First-principles data

Formula & System & Theory & Remark & Impurity segregation energy at the preferred site with respect to an interstitial position in bulk Si (negative = exothermic) [eV] \\
\hline
interstitial As at the Σ5 (310)[001] symmetric tilt grain boundary in diamond-cubic Si & q = 0, areal solute density of 1 per 0.94 nm² & DFT-HSE06 & not checked against measurements & -1.53 \\